DFT results

Calculations on an O atom (neighbours Zn at 1.92 Å (which has 4 O), Zn at 1.92 Å (4 O), Zn at 2.01 Å (4 O), Zn at 2.20 Å (4 O)) in amorphous In-Zn oxide (In:Zn = 1:2) (defect-free, quenched sample 3, 1 eV broadening, energy scale calibrated to ZnO's measured peak) with r²SCAN with half a core hole (remark: such values missed their lab check; a learned potential made the glass) yield an oxygen K-edge XAS onset (0.25 Mb cross-section threshold) of 531.73 eV, a center of gravity of the O K-edge absorption from 528 to 548 eV of 538.79 eV, a X-ray absorption peak energy Ep (O K edge, 1st of 3 peaks) of 534.4 eV, an energy position of oxygen K-edge XANES peak 2 of 3 of 537.7 eV and an energy of the 3rd of 3 peaks in the O K-edge XAS spectrum of 547.1 eV. With LAK with a full core hole on r²SCAN geometries, we obtain for an O atom (neighbours Ga at 1.83 Å (which has 4 O), In at 2.14 Å (6 O), Zn at 2.15 Å (4 O), In at 2.59 Å (5 O)) in low-density amorphous structure of InGaZnO₄ at 5.53 grams per cubic centimetre (pristine, quenched model 7, 1 eV broadening, energies calibrated against the measured ZnO peak) (remark: such values missed their lab check; a learned potential made the glass) an oxygen K-edge XAS onset (0.25 Mb cross-section threshold) of 531.72 eV, a center of gravity of the O K-edge absorption from 528 to 548 eV of 538.10 eV, a X-ray absorption peak energy Ep (O K edge, 1st of 3 peaks) of 533.3 eV, an energy position of oxygen K-edge XANES peak 2 of 3 of 535.5 eV and an energy of the 3rd of 3 peaks in the O K-edge XAS spectrum of 542.9 eV.